Compound  System  Functional  Remark  Quadrupole coupling C_Q of ¹⁷O [MHz]
amorphous InGaZnO4 (cooled at 3 K/ps)  O atom (bonded to 3 In and 1 Zn; 3.21 Å from the defect) at interstitial H (charge -1; as a hydroxyl; nearest metals Ga at 2.4 Å, Zn at 2.5 Å, Zn at 2.6 Å, In at 2.7 Å and In at 2.8 Å)  HSE06 on r²SCAN geometries  such values missed their lab check; a learned potential made the glass; metals trap two of the electrons, and in HSE06 such forms are almost never as stable as charge +1; includes a lasting rearrangement of the glass  1.80